First-principles data

Task: estimate the r2SCAN result for LaRh2Zn4 (P4_2/mnm, tetragonal).
Answer: ħω_p,a 4.3 eV and plasma frequency ω_p along c 5.6 eV

Q: What does r2SCAN give for Hf6Al2N (Fm-3m)?
A: The ħΩ_p is 2.3 eV, the root-mean-square Fermi velocity is 0.20 ×10⁶ m/s, the electron–phonon coupling-weighted log-average phonon energy ħω_log is 13 meV, the coupling-weighted RMS phonon energy is 18 meV, the λ⟨ω²⟩ is 320 meV² and the phonon energy at 50% of the integrated e-ph coupling strength λ is 12 meV.

Task: estimate the r2SCAN result for ZrPtGa (P-62c).
Answer: ħΩ_p 1.9 eV, root-mean-square Fermi velocity 0.25 ×10⁶ m/s, DOS at E_F summed over both spin channels 0.38 per eV per atom, λ_ep 0.51, transport e-ph coupling strength (λ_tr) 0.56 and phonon energy at which the cumulative transport electron-phonon coupling reaches half its total 12 meV

Q: What does r2SCAN give for CaZn (Cmcm, orthorhombic)?
A: The ħω_p,a is 5.1 eV, the plasma frequency along the b axis is 3.8 eV and the plasma frequency ω_p along c is 6.3 eV.

Task: estimate the PBEsol+SOC result for beta-tungsten monoboride (Cmcm, orthorhombic).
Answer: ħΩ_p 7.2 eV, root-mean-square Fermi velocity 0.69 ×10⁶ m/s, electron–phonon coupling-weighted log-average phonon energy ħω_log 23 meV, coupling-weighted RMS phonon energy 36 meV, λ⟨ω²⟩ 870 meV² and phonon energy at 50% of the integrated e-ph coupling strength λ 19 meV

Task: estimate the r2SCAN result for Li8Pb3 (R-3m, rhombohedral).
Answer: ħω_p,a 4.5 eV and plasma frequency ω_p along c 2.7 eV

Q: What does r2SCAN give for Cu3Au-type ZrPt3?
A: The ħΩ_p is 2.3 eV, the root-mean-square Fermi velocity is 0.53 ×10⁶ m/s, the electron–phonon coupling-weighted log-average phonon energy ħω_log is 14 meV, the coupling-weighted RMS phonon energy is 17 meV, the λ⟨ω²⟩ is 18 meV² and the phonon energy at 50% of the integrated e-ph coupling strength λ is 17 meV.

Q: What does r2SCAN give for Pd3S8 (R-3, rhombohedral)?
A: The ħω_p,a is 3.7 eV and the plasma frequency ω_p along c is 3.6 eV.

Q: What does r2SCAN give for Ag2Au3 (I4/mmm, tetragonal)?
A: The ħΩ_p is 8.5 eV, the root-mean-square Fermi velocity is 1.36 ×10⁶ m/s, the DOS at E_F summed over both spin channels is 0.26 per eV per atom, the λ_ep is 0.20, the transport e-ph coupling strength (λ_tr) is 0.19 and the phonon energy at which the cumulative transport electron-phonon coupling reaches half its total is 9.3 meV.

Q: What does PBEsol+SOC give for HfTe4 (P4/mcc, tetragonal)?
A: The ħω_p,a is 2.0 eV and the plasma frequency ω_p along c is 2.7 eV.

Q: What does r2SCAN give for ZrGeSb (P4/nmm, tetragonal)?
A: The ħΩ_p is 4.5 eV, the root-mean-square Fermi velocity is 0.71 ×10⁶ m/s, the DOS at E_F summed over both spin channels is 0.32 per eV per atom, the λ_ep is 0.37, the transport e-ph coupling strength (λ_tr) is 0.40 and the phonon energy at which the cumulative transport electron-phonon coupling reaches half its total is 19 meV.

Task: estimate the PBEsol+SOC result for Sr2PdAuAs2 (P-6m2).
Answer: ħΩ_p 3.6 eV, root-mean-square Fermi velocity 0.72 ×10⁶ m/s, DOS at E_F summed over both spin channels 0.22 per eV per atom, λ_ep 0.23, transport e-ph coupling strength (λ_tr) 0.23 and phonon energy at which the cumulative transport electron-phonon coupling reaches half its total 12 meV

Task: estimate the PBEsol+SOC result for ThNi2B2C (I4/mmm).
Answer: ħω_p,a 5.4 eV and plasma frequency ω_p along c 4.4 eV

Task: estimate the PBEsol+SOC result for Sc3SnC (Pm-3m).
Answer: ħΩ_p 3.0 eV, root-mean-square Fermi velocity 0.35 ×10⁶ m/s, electron–phonon coupling-weighted log-average phonon energy ħω_log 29 meV, coupling-weighted RMS phonon energy 34 meV, λ⟨ω²⟩ 210 meV² and phonon energy at 50% of the integrated e-ph coupling strength λ 27 meV

Task: estimate the PBEsol+SOC result for CaGaSn (P6_3/mmc, hexagonal).
Answer: ħΩ_p 2.0 eV, root-mean-square Fermi velocity 0.51 ×10⁶ m/s, electron–phonon coupling-weighted log-average phonon energy ħω_log 12 meV, coupling-weighted RMS phonon energy 16 meV, λ⟨ω²⟩ 35 meV² and phonon energy at 50% of the integrated e-ph coupling strength λ 14 meV

Task: estimate the r2SCAN result for CaAuSn (Imm2, orthorhombic).
Answer: ħΩ_p 3.5 eV, root-mean-square Fermi velocity 0.55 ×10⁶ m/s, DOS at E_F summed over both spin channels 0.37 per eV per atom, λ_ep 0.43, transport e-ph coupling strength (λ_tr) 0.41 and phonon energy at which the cumulative transport electron-phonon coupling reaches half its total 8.8 meV

Q: What does PBEsol+SOC give for Ca2SnGe2 (P4/mbm, tetragonal)?
A: The ħω_p,a is 4.5 eV and the plasma frequency ω_p along c is 3.2 eV.

Q: What does r2SCAN give for TaW7 (Im-3m, cubic)?
A: The ħΩ_p is 7.0 eV, the root-mean-square Fermi velocity is 0.94 ×10⁶ m/s, the DOS at E_F summed over both spin channels is 0.34 per eV per atom, the λ_ep is 0.20, the transport e-ph coupling strength (λ_tr) is 0.20 and the phonon energy at which the cumulative transport electron-phonon coupling reaches half its total is 21 meV.

Q: What does r2SCAN give for LaRh2P2 (P4/nmm)?
A: The ħΩ_p is 3.3 eV, the root-mean-square Fermi velocity is 0.38 ×10⁶ m/s, the electron–phonon coupling-weighted log-average phonon energy ħω_log is 20 meV, the coupling-weighted RMS phonon energy is 24 meV, the λ⟨ω²⟩ is 280 meV² and the phonon energy at 50% of the integrated e-ph coupling strength λ is 18 meV.

Q: What does PBEsol+SOC give for Ta3Sn (Pm-3n, cubic)?
A: The ħΩ_p is 3.6 eV, the root-mean-square Fermi velocity is 0.22 ×10⁶ m/s, the electron–phonon coupling-weighted log-average phonon energy ħω_log is 11 meV, the coupling-weighted RMS phonon energy is 14 meV, the λ⟨ω²⟩ is 390 meV² and the phonon energy at 50% of the integrated e-ph coupling strength λ is 11 meV.

Q: What does r2SCAN give for TiMo2AlC2 (P6_3/mmc, hexagonal)?
A: The ħΩ_p is 3.3 eV, the root-mean-square Fermi velocity is 0.32 ×10⁶ m/s, the electron–phonon coupling-weighted log-average phonon energy ħω_log is 25 meV, the coupling-weighted RMS phonon energy is 35 meV, the λ⟨ω²⟩ is 710 meV² and the phonon energy at 50% of the integrated e-ph coupling strength λ is 23 meV.

Q: What does r2SCAN give for CrB-type ThRu?
A: The ħΩ_p is 4.3 eV, the root-mean-square Fermi velocity is 0.52 ×10⁶ m/s, the DOS at E_F summed over both spin channels is 0.57 per eV per atom, the λ_ep is 0.46, the transport e-ph coupling strength (λ_tr) is 0.45 and the phonon energy at which the cumulative transport electron-phonon coupling reaches half its total is 11 meV.

Task: estimate the r2SCAN result for Cu7Ag (P4/mmm, tetragonal).
Answer: ħΩ_p 8.7 eV, root-mean-square Fermi velocity 1.12 ×10⁶ m/s, electron–phonon coupling-weighted log-average phonon energy ħω_log 16 meV, coupling-weighted RMS phonon energy 19 meV, λ⟨ω²⟩ 51 meV² and phonon energy at 50% of the integrated e-ph coupling strength λ 17 meV

Task: estimate the r2SCAN result for Sr3In11 (Immm, orthorhombic).
Answer: ħΩ_p 4.3 eV, root-mean-square Fermi velocity 0.75 ×10⁶ m/s, DOS at E_F summed over both spin channels 0.36 per eV per atom, λ_ep 0.58, transport e-ph coupling strength (λ_tr) 0.58 and phonon energy at which the cumulative transport electron-phonon coupling reaches half its total 6.6 meV

Task: estimate the r2SCAN result for Zr2Ti2C3 (C2/m).
Answer: ħΩ_p 3.5 eV, root-mean-square Fermi velocity 0.40 ×10⁶ m/s, electron–phonon coupling-weighted log-average phonon energy ħω_log 39 meV, coupling-weighted RMS phonon energy 48 meV, λ⟨ω²⟩ 650 meV² and phonon energy at 50% of the integrated e-ph coupling strength λ 36 meV

Task: estimate the r2SCAN result for AlTi3N4 (Pm-3m, cubic).
Answer: ħΩ_p 6.7 eV, root-mean-square Fermi velocity 0.66 ×10⁶ m/s, electron–phonon coupling-weighted log-average phonon energy ħω_log 31 meV, coupling-weighted RMS phonon energy 39 meV, λ⟨ω²⟩ 1100 meV² and phonon energy at 50% of the integrated e-ph coupling strength λ 27 meV

Q: What does r2SCAN give for C11b TaNi2?
A: The ħω_p,a is 4.5 eV and the plasma frequency ω_p along c is 3.9 eV.

Task: estimate the PBEsol result for antiperovskite Fe3RhN.
Answer: plasma frequency of the majority-spin carriers 4.3 eV, N(E_F) for majority spin 0.54 per eV per atom, EPC constant λ (majority spin) 0.61, electron–phonon transport coupling constant λ_tr for majority-spin carriers 0.85, plasma frequency of the minority-spin carriers 2.9 eV and minority-spin electronic density of states N_↓(E_F) 0.62 per eV per atom

Task: estimate the r2SCAN result for L21 Cu2TiAl.
Answer: ħΩ_p 4.9 eV, root-mean-square Fermi velocity 0.55 ×10⁶ m/s, electron–phonon coupling-weighted log-average phonon energy ħω_log 17 meV, coupling-weighted RMS phonon energy 21 meV, λ⟨ω²⟩ 130 meV² and phonon energy at 50% of the integrated e-ph coupling strength λ 14 meV

Q: What does PBEsol+SOC give for CaAuAl (Pnma)?
A: The ħΩ_p is 3.6 eV, the root-mean-square Fermi velocity is 0.51 ×10⁶ m/s, the DOS at E_F summed over both spin channels is 0.39 per eV per atom, the λ_ep is 0.28, the transport e-ph coupling strength (λ_tr) is 0.28 and the phonon energy at which the cumulative transport electron-phonon coupling reaches half its total is 17 meV.

Q: What does r2SCAN give for LaPtGe2 (Cmcm, orthorhombic)?
A: The ħΩ_p is 4.4 eV, the root-mean-square Fermi velocity is 0.67 ×10⁶ m/s, the DOS at E_F summed over both spin channels is 0.35 per eV per atom, the λ_ep is 0.51, the transport e-ph coupling strength (λ_tr) is 0.51 and the phonon energy at which the cumulative transport electron-phonon coupling reaches half its total is 11 meV.

Task: estimate the PBEsol+SOC result for HfAsS (Immm).
Answer: ħΩ_p 1.6 eV, root-mean-square Fermi velocity 0.39 ×10⁶ m/s, electron–phonon coupling-weighted log-average phonon energy ħω_log 16 meV, coupling-weighted RMS phonon energy 20 meV, λ⟨ω²⟩ 69 meV² and phonon energy at 50% of the integrated e-ph coupling strength λ 15 meV